formula & symmetry & case & theory & remark & result \\
\hline
orthorhombic In$_2$S$_4$Sc & No. 74 & - & rev-vdW-DF2 & - & electronic DOS in a window of about ±0.4 eV centered on the Fermi energy 0.412 states/eV per atom \\
monoclinic CuMg$_{15}$Si$_8$ & No. 8 & - & mBEEF & - & electronic DOS in a window of about ±0.4 eV centered on the Fermi energy 0.214 states/eV per atom \\
hexagonal Ni$_2$SrZn$_3$ & No. 191 & Fe-for-Ni substitution (Fe$_\text{Ni}$), substitution level 1/12 & HSE12s & - & electronic DOS in a window of about ±0.4 eV centered on the Fermi energy 0.401 states/eV per atom; spin polarization P close to the Fermi level 0.54 %; M$_{tot}$ per cell 2.736 Bohr magnetons; max. atomic spin moment m$_s$ 3.210 Bohr magnetons \\
Sr4RuFeO8 & Cmmm & neutral O interstitial, 28-atom cell & HSE & - & electronic DOS in a window of about ±0.4 eV centered on the Fermi energy 0.005 states/eV per atom; M$_{tot}$ per cell 16 Bohr magnetons; max. atomic spin moment m$_s$ 4.097 Bohr magnetons \\
orthorhombic AgCuIn$_4$ & No. 69 & neutral missing Cu atom (v$_\text{Cu}$), 24-atom supercell & HSE & - & electronic DOS in a window of about ±0.4 eV centered on the Fermi energy 0.347 states/eV per atom \\
tetragonal Br$_4$Cs$_2$I$_2$Tc & No. 139 & neutral missing Cs atom (v$_\text{Cs}$), 36-atom supercell & HSE & doubtful: the run may have ended in a false, metastable or unconverged electronic or spin state & electronic DOS in a window of about ±0.4 eV centered on the Fermi energy 0.412 states/eV per atom \\
rhombohedral S$_9$SeTa$_2$W$_3$ & No. 160 & neutral missing W atom (v$_\text{W}$) (site 3 of 3), 45-atom supercell & BEEF-vdW & - & electronic DOS in a window of about ±0.4 eV centered on the Fermi energy 0.343 states/eV per atom \\
IrZnIn2 & P63/mmc & - & BEEF-vdW & - & electronic DOS in a window of about ±0.4 eV centered on the Fermi energy 0.238 states/eV per atom \\
orthorhombic tungsten silicide & No. 63 & - & GGA-PBEsol & - & electronic DOS in a window of about ±0.4 eV centered on the Fermi energy 0.360 states/eV per atom \\
tetragonal Pd$_2$PtZr & No. 123 & Ti-for-Zr substitution (Ti$_\text{Zr}$), substitution level 1/8 & HSE & doubtful: the average over energy may be far from the value at the Fermi level itself, and can even change the other way & electronic DOS in a window of about ±0.4 eV centered on the Fermi energy 0.327 states/eV per atom \\
monoclinic IrLa$_8$Pt$_2$Ru & No. 10 & Ag-for-Pt substitution (Ag$_\text{Pt}$), substitution level 1/8 & rev-vdW-DF2 & - & electronic DOS in a window of about ±0.4 eV centered on the Fermi energy 0.990 states/eV per atom \\
tetragonal LaMnNP & No. 129 & Y-for-La substitution (Y$_\text{La}$), substitution level 1/8 & r²SCAN & - & electronic DOS in a window of about ±0.4 eV centered on the Fermi energy 0.183 states/eV per atom; spin polarization P close to the Fermi level 10.03 %; M$_{tot}$ per cell 14.91 Bohr magnetons; max. atomic spin moment m$_s$ 2.011 Bohr magnetons \\
PdNi3GeSi & P3m1 & Au substituting for Pd, 1 in 6 & GGA-PBEsol & - & electronic DOS in a window of about ±0.4 eV centered on the Fermi energy 0.505 states/eV per atom \\
tetragonal InRh$_3$ & No. 139 & Ni-for-Rh substitution (Ni$_\text{Rh}$) (site 2 of 2), 16.7% Ni doping & LAK & - & electronic DOS in a window of about ±0.4 eV centered on the Fermi energy 0.933 states/eV per atom; spin polarization P close to the Fermi level -9.53 %; M$_{tot}$ per cell 2.77 Bohr magnetons; max. atomic spin moment m$_s$ 0.825 Bohr magnetons \\
tetragonal Pd$_5$Ti$_3$ & No. 123 & - & HSE & - & electronic DOS in a window of about ±0.4 eV centered on the Fermi energy 0.460 states/eV per atom \\
monoclinic Au$_2$CaMg$_2$ & No. 10 & Ag-for-Au substitution (Ag$_\text{Au}$), substitution level 1/12 & r2SCAN+rVV10 & - & electronic DOS in a window of about ±0.4 eV centered on the Fermi energy 0.432 states/eV per atom \\